amorphous In-Zn oxide (In:Zn = 1:2), O atom (bonded to 2 In and 2 Zn; 3.64 Å from the defect) at an O vacancy (charge +2; the missing O was bonded to 2 In and 2 Zn; nearest metals In at 2.2 Å, Zn at 2.2 Å, In at 2.3 Å, Zn at 2.8 Å and Zn at 3.4 Å) by HSE06 on r2SCAN geometries (remark: such values missed their lab check; a learned potential made the glass) → ¹⁷O quadrupole coupling C_Q (eQV_zz/h) 2.28 MHz
amorphous In-Zn oxide (In:Zn = 5:1), O atom (bonded to 3 In; 3.87 Å from the defect) at an O vacancy (charge +2; the missing O was bonded to 3 In; nearest metals In at 2.1 Å, In at 2.1 Å, In at 2.7 Å, Zn at 3.0 Å and In at 3.8 Å) by HSE06 on r2SCAN geometries (remark: such values missed their lab check; a learned potential made the glass) → ¹⁷O quadrupole coupling C_Q (eQV_zz/h) 3.66 MHz